{"compound": "Sc_Ir in IrAl(110) (Al/Ir-terminated, site depth 4.4 Å)", "method": "rev-vdW-DF2", "height h of Sc above the top atoms of the bare surface [Å]": -4.29, "off-center displacement of Sc [Å]": 0.13, "Sc–Al nearest-neighbour distance [Å]": 2.73, "Sc–Ir nearest-neighbour distance [Å]": 2.84, "net charge on scandium (Bader partitioning) [e]": 1.31, "Δr_max (host atoms) [Å]": 0.22}
{"compound": "Sc_Mo defect 4.6 Å below the Mo(100) surface", "method": "rev-vdW-DF2", "height h of Sc above the top atoms of the bare surface [Å]": -4.58, "off-center displacement of Sc [Å]": 0.02, "Sc–Mo nearest-neighbour distance [Å]": 2.76, "net charge on scandium (Bader partitioning) [e]": 1.19, "Δr_max (host atoms) [Å]": 0.06}